Calculated properties

Within rev-vdW-DF2, the band of the C-C stretch of CH3 bonded to C (mixed with the N-C stretch of CH2 bonded to C and N; the lower in wavenumber of 2 such; 2 modes per cell) at the reacting site after the step N-H* + Hf(NEtMe)4 → N-Hf(NEtMe)3* + HNEtMe on α-cristobalite SiO<sub>2</sub>(101) at a coverage of 4.9 NH<sub>2</sub> nm⁻² (cell area 1.6 nm²) (remark: not checked against measurements; one of several forms of this termination; the product may have lower forms) is found to have a per-cell infrared absorption intensity for light polarized normal to the surface of 16 km/mol.